Computed values

Compound & Space group & Functional & Cell volume per atom [A^3/atom] \\
\hline
Ta2Nb3O11Cl2 & Amm2, orthorhombic & r²SCAN+D4 & 15.6 \\